an O vacancy–NH complex near the amorphous SiO2/amorphous InGaZnO4 interface (model 2) (3.2 Å from interface 1 on the amorphous InGaZnO4 side) was studied in HSE (remark: one site in one model; a nearby site is lower; a lower state of another sort isn't counted; a lower structure may be missing; the passivant doesn't stay bonded at the defect; not checked against measurements), where its binding energy relative to an isolated NH radical (positive if bound) with the Fermi level at midgap of amorphous InGaZnO4 equals 3.37 eV.

an O vacancy with added NH near the a-Al2O3/a-InGaZnO4 interface (0.2 Å from interface 1 on the amorphous InGaZnO4 side) was studied in r²SCAN (remark: one site in one model; a lower structure may be missing; includes a wider rearrangement of the stack; not checked against measurements), where its free-radical NH binding energy (positive for binding), total charge +2 unchanged equals 2.42 eV.

Within HISS, an O vacancy with added NH near the a-Al2O3/a-In3GaZn2O8 interface (0.4 Å from interface 1 on the amorphous In3GaZn2O8 side) (remark: one site in one model; not checked against measurements) is found to have a free-radical NH binding energy (positive for binding), total charge +1 unchanged of 3.65 eV and a free-radical NH binding energy (positive for binding), total charge 0 unchanged of 4.81 eV.

Within HISS, an O vacancy with added NH near the a-HfO2/a-In2O3 interface (2.4 Å from interface 1 on the amorphous In2O3 side) (remark: one site in one model; a lower structure may be missing; the passivant doesn't stay bonded at the defect; includes a wider rearrangement of the stack; its depth differs with its charge; not checked against measurements) is found to have a free-radical NH binding energy (positive for binding), total charge +2 unchanged of 1.33 eV.